Calculated properties

PBEsol on HSE06 geometries gives a substitutional tantalum impurity at the gallium site (Ta_Ga) in gallium monoarsenide (GaAs) (charge 0, spin 1, about Td symmetry, nucleus: Ga with 4 As at 2.45 Å, 8.03 Å from the atom with the most spin, mean of 12 alike) (remark: the isotropic part lacks core polarization) an isotropic ⁶⁹Ga hyperfine coupling a of 4.48 MHz and an axial ⁶⁹Ga hyperfine coupling b (A∥ = a + 2b) of 0.17 MHz. HSE06 predicts that Mn on Ga's site next to a vacancy of N in wurtzite GaN (space group P63mc) (charge +2, spin 3/2, about Cs symmetry, nucleus: Ga with 4 N at 1.93 to 1.99 Å, 3.17 Å from the atom with the most spin, mean of 2 alike) (remark: may be spin-contaminated; the isotropic part lacks core polarization) has an isotropic ⁶⁹Ga hyperfine coupling a of 21.8 MHz and an axial ⁶⁹Ga hyperfine coupling b (A∥ = a + 2b) of 1.50 MHz.